We ran AM05 on InBPSb in Pmm2 (remark: doubtful: it includes the strain energy of another functional's geometry) and found that its heat of formation is 0.19 eV per atom. We ran LDA on orthorhombic WTiSi2 (tungsten titanium silicide) in Pmc21, No. 26 (remark: doubtful: it includes the strain energy of another functional's geometry) and found that its heat of formation is -0.45 eV per atom. We ran PBEsol on orthorhombic BiNbO4 (bismuth niobium oxide) in Cmmm, No. 65 and found that its heat of formation is -2.07 eV per atom. When TlCrSi2O6 in C222 is calculated with PBE+U, the heat of formation is -2.38 eV per atom.